Computed values

We ran SCAN on orthorhombic yttrium silver titanium sulfide YAgTiS$_{4}$ [Imma] and found that its cell volume per atom is 21.9 Å³ per atom.
We ran r²SCAN on $\mathrm{Bi_{Se}}$ (3-fold site) in γ-Sr$_{2}$GeSe$_{4}$ (1 in 16) and found that its substitutional energy is 2.49 eV.
When trigonal Ir-Pt-Ni compound IrPt$_{4}$Ni$_{7}$ [P$\bar{3}$m1] is calculated with r²SCAN (remark: doubtful: it includes the strain energy of another functional's geometry), the enthalpy of formation is -0.04 eV/atom.
We ran r²SCAN on the (100) surface plane of tetragonal Ca-Pd-In compound CaPd$_{4}$In$_{2}$ [I4/mcm] (7.9 Å film) and found that its surface energy σ is 1.22 J/m^2.
When the (100) surface plane of orthorhombic Li$_{4}$CuNBr$_{2}$ [Immm] (9.1 Å film) is calculated with HISS+SOC, the calculated lowest direct band-gap energy E$_{dir}$ is 1.244 eV.
When a neutral Zn-on-Hg antisite (next to 1 S and 3 Se) in HgZn2S2Se [P3m1] (36-atom cell, from the pure elements) is calculated with LDA (remark: doubtful: it includes the strain energy of another functional's geometry), the defect formation enthalpy ΔH$_{f}$ is -1.08 eV.
When orthorhombic Hf$_{10}$ZrTiSn$_{4}$Ge$_{2}$ [Imm2] is calculated with r²SCAN, the mean separation ⟨d⟩ between titanium and its 12 closest neighbors is 3.076 Å.
When Rb2MgClBr3 [Immm] is calculated with r2SCAN+D3(BJ), the cell volume per atom is 31.8 Å³ per atom.
When rhombohedral Ta-Cr-Fe compound Ta$_{2}$CrFe$_{3}$ [R$\bar{3}$m] is calculated with mBEEF (remark: doubtful), the density of states within about 0.4 eV of the Fermi energy is 0.954 states/eV per atom, the DOS spin polarization near E$_{F}$ is -13.35 % and the maximum local spin moment is 1.458 Bohr magnetons.
We ran vdW-DF-cx on the (010) surface of Rh5Sn [C2/m] (5.8 Å film) and found that its density of states within about 0.2 eV of the Fermi energy is 1.694 states/eV per atom.
We ran GGA-PBEsol on InGaAl8N4P6 [Cm] and found that its density ρ is 3.194 g/cc, its mean NN distance is 2.095 Å, its a-axis lattice constant is 29.81 Å, its cell parameter along the b axis is 3.599 Å, its c is 6.239 Å and its ∠(a, c) of the conventional cell is 93.98 °.
We ran r2SCAN-L on $\mathrm{Zr_{Ta}}$ in cubic Ta-Nb-W compound TaNbW$_{2}$ [F$\bar{4}$3m] (25% Zr) and found that its density of states within about 0.4 eV of the Fermi energy is 0.854 states/eV per atom.